{"compound": "LiNbTe₂ (lithium niobium telluride)", "space_group": "P6₃/mmc", "method": "PET-MAD-S 1.6 (machine-learned potential)", "lowest zone-center optical phonon frequency (negative if imaginary) [1/cm]": 36.28}
{"compound": "C₁₀H₄Br₄N₂", "space_group": "Cc", "system": "under 6 GPa", "method": "PET-MAD-S 1.6+D3(BJ) (machine-learned potential)", "lowest zone-center optical phonon frequency (negative if imaginary) [1/cm]": 57.14}
{"compound": "CaZrSeO₆", "space_group": "P312", "method": "DFT-PBEsol", "lowest zone-center optical phonon frequency (negative if imaginary) [1/cm]": 52.18, "average electronic part of the relative permittivity": 4.084, "polarization-averaged long-wavelength refractive index": 2.021, "birefringence n_∥ − n_⊥ relative to the optic axis": -0.329}
{"compound": "Rb₂AgLaCl₆ (rubidium silver lanthanum chloride)", "space_group": "Fm3̄m", "method": "DFT-PBEsol", "lowest zone-center optical phonon frequency (negative if imaginary) [1/cm]": -55.05, "average electronic part of the relative permittivity": 3.130, "polarization-averaged long-wavelength refractive index": 1.769, "birefringence n_∥ − n_⊥ relative to the optic axis": 0.000}
{"compound": "rock-salt cadmium oxide", "system": "[001] axis strained uniaxially by +2.25%", "method": "DFT (LDA)", "lowest zone-center optical phonon frequency (negative if imaginary) [1/cm]": 202.1}
{"compound": "La2N3", "space_group": "P-3m1", "method": "DFT (r2SCAN)", "lowest zone-center optical phonon frequency (negative if imaginary) [1/cm]": 67.49}
{"compound": "SrPb₂SnTe₃S", "space_group": "Pm", "method": "PET-MAD-S 1.6 (machine-learned potential)", "lowest zone-center optical phonon frequency (negative if imaginary) [1/cm]": 27.92}
{"compound": "Na₂Ge₄O₉", "space_group": "Pca2₁", "experiment": "Na2Ge4O9 (P63/m): refractive index = 1.731 (single crystal, in the basal plane)", "method": "DFT-PBEsol", "lowest zone-center optical phonon frequency (negative if imaginary) [1/cm]": 24.41, "average electronic part of the relative permittivity": 3.355, "polarization-averaged long-wavelength refractive index": 1.832}
{"compound": "Ti-Ni compound TiNi₃", "space_group": "Fm3̄m", "method": "MACE-MPA-0 (machine-learned potential)", "lowest zone-center optical phonon frequency (negative if imaginary) [1/cm]": 153.9}
{"compound": "RuMoS4Cl", "space_group": "P4/nmm", "method": "vdW-DF2", "lowest zone-center optical phonon frequency (negative if imaginary) [1/cm]": -88.38}
{"compound": "BaSnTi₂O₆ (barium tin titanium oxide)", "space_group": "Cm", "method": "MACE-MPA-0 (machine-learned potential)", "lowest zone-center optical phonon frequency (negative if imaginary) [1/cm]": -29.24}
{"compound": "ScCoSiC", "space_group": "Pmc2₁", "method": "MACE-MPA-0 (machine-learned potential)", "lowest zone-center optical phonon frequency (negative if imaginary) [1/cm]": 37.62}
{"compound": "wurtzite mercury telluride", "space_group": "P6₃mc", "method": "DFT (LDA)", "lowest zone-center optical phonon frequency (negative if imaginary) [1/cm]": 16.92}
{"compound": "purple gold (AuAl₂)", "method": "DFT-PBEsol", "lowest zone-center optical phonon frequency (negative if imaginary) [1/cm]": 229.1}
{"compound": "TaNb₅C₃Te₆", "space_group": "Cm", "method": "rVV10", "lowest zone-center optical phonon frequency (negative if imaginary) [1/cm]": 73.92}
{"compound": "Ti-Mo-Al compound TiMo₅Al₂", "space_group": "P4̄m2", "method": "DFT-PBEsol", "lowest zone-center optical phonon frequency (negative if imaginary) [1/cm]": 152.0}